Computed values

tetragonal Nb9Co4Ge (space group I4/mcm, no. 140)
functional: DFT (PBE)
atomic volume: 15.8 A^3/atom

rhombohedral Ga4P3As (space group R3m, no. 160)
functional: DFT (PBEsol)
ΔHf: -0.37 eV/atom

monoclinic Sr2LaTaAs4 (space group C2/m, no. 12)
functional: MACE-MPA-0 (machine-learned potential)
remark: without LO-TO splitting
ω_max(Γ): 176 1/cm

Mg3CdHg2Te6 (space group Pm)
functional: SevenNet-l3i5 (machine-learned potential)
remark: without LO-TO splitting
ω_max(Γ): 235 1/cm